DFT results

## Cr2Ru5Rh5 (P-4m2)
v2-sregTM results
calculated band gap: 0.00 eV

## FeB-type TiSi (Pnma), +6.75% shear strain between [001] and [010]
HSE12s results
calculated band gap: 0.00 eV
experiment: unstrained TiSi (Pnma): band gap 0 eV (metallic, no gap)

## Sc2RuPt (No. 225)
r²SCAN results
calculated band gap: 0.00 eV

## Li3AuI4 (No. 38)
DSH results
calculated band gap: 4.04 eV

## CsVCl6 (No. 12)
GW (G0W0@r2SCAN) results
calculated band gap: 3.15 eV

## AuGaSe2 (No. 12), on the lattice of AuAlSe2
WC results
calculated band gap: 0.00 eV

## LaIn2BiSe4 (P2/m), -2.4% biaxial strain in the (010) plane
AM05 results
calculated band gap: 0.00 eV

## TaCu5Al4 (No. 123), on the lattice of TaCo5Al4
rMGGAC results
calculated band gap: 0.00 eV

## W4BC (No. 13), +1.5% biaxial strain in the (100) plane
OFR2 results
calculated band gap: 0.00 eV

## C11H12FIN4O3 (No. 1), at 1 GPa
rVV10 results
calculated band gap: 2.71 eV

## rhombohedral KNbO3, -4.5% biaxial strain in the (11-20) plane, other dimensions held
DD-RSH-CAM results
calculated band gap: 4.34 eV

## C6HBr2N3O6 (No. 5), at 1.5 GPa
evGW0@PBEsol results
calculated band gap: 4.98 eV

## Na2TaVS4 (No. 189)
r2SCANh results
calculated band gap: 0.83 eV

## HfTiZr4Si4 (P4/m), +1% biaxial strain in the (001) plane
HSE results
calculated band gap: 0.00 eV

## Y6In2CN (P4/mmm)
HSE results
calculated band gap: 0.00 eV

## Ti4CoNi3 (No. 42), on the lattice of Mn4CoNi3
PBEsol+DMFT results
calculated band gap: 0.00 eV

## LaFBr2 (No. 160)
rev-vdW-DF2 results
calculated band gap: 3.47 eV

## RhCu4Al5 (No. 12)
HSE results
calculated band gap: 0.00 eV

## Fe4Pt5Ni (No. 123), at 1.5 GPa
optPBE-vdW results
calculated band gap: 0.00 eV

## Cd2SnS2Te (No. 164), on the lattice of Pb2SnS2Te
HSE results
calculated band gap: 0.30 eV

## WSO6 (No. 65)
PBE0@PBE results
calculated band gap: 3.52 eV

## CAsF5N2OSe2 (No. 14)
rVV10 results
calculated band gap: 2.01 eV

## NbIrGa5 (No. 123), on the lattice of ZrIrGa5
GGA-PBEsol results
calculated band gap: 0.00 eV

## Ca3TaO6 (C2/m), +3% biaxial strain in the (100) plane
AM05 results
calculated band gap: 0.00 eV